Simulation summary

We ran r2SCAN+rVV10 on S2Se2TaW (P3m1) (remark: doubtful: the average over energy may be far from the value at the Fermi level itself, and can even change the other way) and found that its DOS near E_F (about ±0.2 eV) is 0.417 states/eV per atom.
When MgCu2-type Al2Sr is calculated with vdW-DF-cx, the DOS near E_F (about ±0.2 eV) is 0.487 states/eV per atom.
We ran DFT (r2SCAN) on famatinite Cu3S4Sb (+2% biaxial (001) strain at constant perpendicular cell length) and found that its DOS near E_F (about ±0.2 eV) is 0.182 states/eV per atom, its energy relative to the unstrained structure is 7.289 meV/atom and its mean in-plane stress σ_∥ (positive = tensile) is 3.027 GPa.
We ran DFT-PBEsol on HfV2O6 (P-3m1) and found that its DOS near E_F (about ±0.2 eV) is 0.557 states/eV per atom, its spin polarization ratio near the Fermi energy is 100 % and its maximum local spin moment is 1.319 μ_B.
We ran DFT (LDA) on MnVC2 (manganese vanadium carbide) (P-6m2) (uniaxial [0001] strain of -2%) and found that its DOS near E_F (about ±0.2 eV) is 0.406 states/eV per atom, its average v_F is 2.395 10⁵ m/s, its energy relative to the unstrained structure is 7.934 meV/atom and its σ (uniaxial, tension positive) is -14.73 GPa.
We ran DFT (LDA) on GeSi3TaW3 (Pmm2) (ε_biax = -0.8% in the (100) plane) and found that its DOS near E_F (about ±0.2 eV) is 0.527 states/eV per atom.
We ran DFT-PBE on Si3C (P-4m2) and found that its DOS near E_F (about ±0.2 eV) is 0.112 states/eV per atom.
When NbSnTe4 (niobium tin telluride) (P3m1) (at the lattice parameters of VSnTe4) is calculated with DFT-PBEsol, the DOS near E_F (about ±0.2 eV) is 0.797 states/eV per atom.
We ran DFT-PBEsol on LaGa2 (P6/mmm) (on the lattice of SrGa2) and found that its DOS near E_F (about ±0.2 eV) is 0.581 states/eV per atom and its average v_F is 4.778 10⁵ m/s.
We ran DFT-PBE on intermetallic Mg2PtPd (Fm-3m) and found that its DOS near E_F (about ±0.2 eV) is 0.372 states/eV per atom and its average v_F is 7.667 10⁵ m/s.
We ran DFT-PBE on SrCaCu2O4 (strontium calcium copper oxide) (I4/mmm) (+1% biaxial (001) strain at constant perpendicular cell length) and found that its DOS near E_F (about ±0.2 eV) is 0.196 states/eV per atom and its energy relative to the unstrained structure is 2.312 meV/atom.
When intermetallic MnCoFe6 (Pmm2) is calculated with DFT-PBE, the DOS near E_F (about ±0.2 eV) is 1.277 states/eV per atom.
When intermetallic Ni2CuSn (Ama2) (ε_biax = +1% in the (001) plane) is calculated with DFT-PBEsol, the DOS near E_F (about ±0.2 eV) is 0.593 states/eV per atom, the energy relative to the unstrained structure is 2.033 meV/atom and the mean in-plane stress σ_∥ (positive = tensile) is 2.532 GPa.
We ran r2SCAN+D3(BJ) on body-centered cubic Ag and found that its DOS near E_F (about ±0.2 eV) is 0.269 states/eV per atom, its average v_F is 14.44 10⁵ m/s and its relative total energy (R-3m phase taken as zero) is 29.60 meV/atom.
When Zr2AlN (P63/mmc) is calculated with revPBE, the DOS near E_F (about ±0.2 eV) is 0.390 states/eV per atom.
We ran WC on WC-type NW (ε_biax = +3% in the (0001) plane) and found that its DOS near E_F (about ±0.2 eV) is 0.510 states/eV per atom, its average v_F is 6.885 10⁵ m/s, its energy relative to the unstrained structure is 33.23 meV/atom and its mean in-plane stress σ_∥ (positive = tensile) is 17.19 GPa.
We ran LAK on B82 InNi2 (remark: doubtful) and found that its DOS near E_F (about ±0.2 eV) is 0.572 states/eV per atom.
When intermetallic MnFePd3Ni3 (Amm2) (uniaxial [010] strain of -0.75%) is calculated with DFT-PBE, the DOS near E_F (about ±0.2 eV) is 0.701 states/eV per atom, the spin polarization ratio near the Fermi energy is -49.35 %, the maximum local spin moment is 3.674 μ_B, the energy relative to the unstrained structure is 0.314 meV/atom and the σ (uniaxial, tension positive) is -1.031 GPa.
When Fe (Fm-3m) is calculated with LDA (VWN) (remark: doubtful), the DOS near E_F (about ±0.2 eV) is 1.644 states/eV per atom and the average v_F is 3.732 10⁵ m/s.
When ordered ZrSi0.5Ge0.5 (Pmmm) (at the lattice parameters of Ti2SiGe) is calculated with TPSS, the DOS near E_F (about ±0.2 eV) is 0.380 states/eV per atom and the average v_F is 6.095 10⁵ m/s.
We ran DFT-PBEsol on HfTiVN3 (hafnium titanium vanadium nitride) (P3m1) and found that its DOS near E_F (about ±0.2 eV) is 0.491 states/eV per atom.
We ran DFT (LDA) on AuGaIN (R3m) (remark: doubtful: it relaxed to a cell whose proportions differ from the given one's by over 8%) and found that its DOS near E_F (about ±0.2 eV) is 0.426 states/eV per atom and its average v_F is 5.109 10⁵ m/s.
When intermetallic ErCuSn (F-43m) is calculated with DFT-PBEsol, the DOS near E_F (about ±0.2 eV) is 2.652 states/eV per atom, the average v_F is 0.703 10⁵ m/s, the spin polarization ratio near the Fermi energy is -90.48 % and the maximum local spin moment is 2.591 μ_B.
We ran DFT-PBE on a 2D sheet of CuI2O2Sr2 (biaxial in-plane strain ε = +0.5%) (remark: doubtful) and found that its DOS near E_F (about ±0.2 eV) is 0.146 states/eV per atom and its average in-plane stress σ_2D (+ tensile, − compressive) is 0.694 N/m.
When RuSi2 (ruthenium silicide) (P6/mmm) is calculated with DFT-PBEsol, the DOS near E_F (about ±0.2 eV) is 0.561 states/eV per atom and the total energy relative to the CaF₂-type structure is 469.0 meV/atom.
When MnFe (Pm-3m) is calculated with DFT (LDA), the DOS near E_F (about ±0.2 eV) is 1.263 states/eV per atom, the average v_F is 2.847 10⁵ m/s, the spin polarization ratio near the Fermi energy is 53.80 % and the maximum local spin moment is 1.589 μ_B.
We ran DFT-PBEsol on ZrCrN2 (zirconium chromium nitride) (P-6m2) (at the lattice parameters of ZrMoN2) (remark: doubtful) and found that its DOS near E_F (about ±0.2 eV) is 0.469 states/eV per atom and its average v_F is 1.635 10⁵ m/s.
We ran PBE+D3(BJ) on Ta2SnS6 (tantalum tin sulfide) (C2/m) and found that its DOS near E_F (about ±0.2 eV) is 0.206 states/eV per atom.
When PdNi3Ge2Si2 (Pm) is calculated with revPBE, the DOS near E_F (about ±0.2 eV) is 0.329 states/eV per atom.
We ran optB88-vdW on intermetallic TiTa2W3 (P2/m) (ε_biax = -1.2% in the (100) plane) and found that its DOS near E_F (about ±0.2 eV) is 0.980 states/eV per atom, its energy relative to the unstrained structure is 4.582 meV/atom and its mean in-plane stress σ_∥ (positive = tensile) is -3.744 GPa.
When ordered Ta0.5Nb0.5P (Pmm2) (uniaxial strain ∥ [010]: +2%, transverse dimensions constant) is calculated with DFT-PBE (remark: doubtful), the DOS near E_F (about ±0.2 eV) is 0.106 states/eV per atom.
When CuGaSi (copper gallium silicide) (P4/nmm) (ε_biax = -3% in the (001) plane) is calculated with DFT (LDA), the DOS near E_F (about ±0.2 eV) is 0.254 states/eV per atom and the mean in-plane stress σ_∥ (positive = tensile) is -1.911 GPa.